Calculated properties

SiO2 (nitrided) on SiC (4H polytype, polar planes), N atom (bonded to 1 H at 1.03 Å and 3 Si at 1.86 to 1.96 Å; bonded to the added H; 1.2 Å into the amorphous SiO2 from the interface at the Si face (0001) of 4H-SiC) at interstitial H (charge +1; 1.4 Å into the amorphous SiO2 from the interface at the Si face (0001) of 4H-SiC) in a stack / HSE06 (remark: one small model of the interface) / intrinsic-atomic-orbital (IAO) charge of N (ground state): -0.93 e